- ordered Zr₀.₅Hf₀.₅Si (P2₁/m): PBE+rVV10L calculated E_gap 0.00 eV
- molybdenum oxide (MoO₂), ultrathin sheet, in-plane ε_xx = ε_yy = +4%: r²SCAN calculated E_gap 0.24 eV
- ordered Sn₀.₅Ge₀.₅ (P6₃mc), uniaxially strained by -1.6% along [11-20]: r²SCAN calculated E_gap 0.00 eV
- tetragonal BaTiO₃ (P4mm), ε_biax = +3% in the (110) plane: GGA-PBE calculated E_gap 1.70 eV; vs experiment: unstrained BaTiO3 (perovskite, P4mm): band gap 3.3 eV (approximate)
- Cd-Li-Bi compound CdLiBi (P4/nmm): HSE calculated E_gap 0.00 eV
- barium lead hafnium oxide (BaPbHf₂O₆) (P4/mmm): LDA+U calculated E_gap 3.33 eV
- Ge1 O6 Si2 (C222), uniaxially strained by -1% along [001]: PBE0 calculated E_gap 7.43 eV
- indium scandium gallium oxide (In₂ScGaO₆) (P-6m2): r²SCAN calculated E_gap 2.51 eV
- aluminum nitride (AlN) (P-6m2): HSE calculated E_gap 1.15 eV; vs experiment: AlN (hexagonal): band gap 6.2 eV (300 K, direct)
- Pt-Ni-Al compound PtNiAl₃ (P3m1), ε_biax = -1% in the (11-20) plane: GGA-PBEsol calculated E_gap 0.00 eV
- WTeMoO9 (P3m1): HSE calculated E_gap 2.54 eV
- Al3 N1 O3 (R-3m), uniaxially strained by +1% along [0001]: HSE06@PBE calculated E_gap 5.74 eV
- In1 Ni2 O6 Sb1 (R3): HSEsol calculated E_gap 2.49 eV
- scandium titanium aluminum oxide (ScTiAl₂O₆) (R3): SCAN calculated E_gap 0.00 eV
- rubidium lead cadmium bromide (Rb₂PbCdBr₆) (P4/mmm), at 1.5 gigapascals: HSE calculated E_gap 1.23 eV
- zinc tantalum oxide (Zn₂Ta₂O₇) (Fd-3m): GGA-PBEsol calculated E_gap 1.67 eV
- tantalum niobium nitride (TaNbN) (P3m1), uniaxially strained by -0.5% along [0001]: GGA-PBEsol calculated E_gap 0.00 eV
- C1 Si1 (Cm), uniaxially strained by -0.8% along [010]: GGA-PBE calculated E_gap 0.00 eV; vs experiment: unstrained C1 Si1 (phase not stated): band gap 3.0 eV (indirect)
- ilmenite LiNbO₃: GGA-PBEsol calculated E_gap 3.95 eV; vs experiment: LiNbO3 (R3c): optical gap 3.85 eV (single crystal, congruent composition, absorption edge at 322 nm)
- gallium selenide (Ga₂Se₃) (P6₁22): HSE06@PBE calculated E_gap 2.08 eV; vs experiment: Ga2Se3 (β, Cc): band gap 2.04 eV (77 K, indirect, electroabsorption)
- delafossite InCuO₂, at 1.5 gigapascals: HSE calculated E_gap 1.72 eV
- Sc3AlN4 (P-43m), +0.75% uniaxial strain along [110]: GLLB-SC calculated E_gap 4.63 eV
- Na-Hg compound Na₃Hg (Fm-3m), at 3 gigapascals: LDA calculated E_gap 0.00 eV
- cesium gold telluride (CsAuTe) (Pmma), ε_biax = -3.6% in the (001) plane: HSE06@PBE calculated E_gap 1.41 eV
- rock salt CsF, ε_biax = +1% in the (001) plane: GGA-PBE calculated E_gap 5.18 eV; vs experiment: unstrained CsF (Fm-3m): band gap 10.0 eV
- Ga1 In3 Se2 Te2 (P3m1), ε_biax = -3.6% in the (0001) plane: LDA (remark: doubtful: the gap is so narrow that the bands may be crossed or inverted) calculated E_gap 0.02 eV
- Cu2 Fe1 Ge1 Se4 (I-42m): LDA calculated E_gap 0.00 eV
- ordered Ge₀.₅Sn₀.₅O₂ (Cmmm): HSEsol calculated E_gap 2.42 eV
- rubidium potassium sulfide (RbKS₃) (Cmc2₁), uniaxially strained by +3% along [001]: HSE06@PBE calculated E_gap 2.37 eV
- B1 Ga1 N1 P1 (P-6m2): HSE06@PBE calculated E_gap 1.34 eV
- B1 LiCl: r²SCAN calculated E_gap 7.44 eV; vs experiment: band gap 9.5 eV (approximate, exciton absorption not clearly separated, optical absorption)
- wurtzite GaAs (P6₃mc), +2% biaxial strain parallel to (10-10), zero out-of-plane strain: HSE06@PBE calculated E_gap 0.81 eV; vs experiment: unstrained GaAs (phase not stated): band gap 1.43 eV (E0 gap)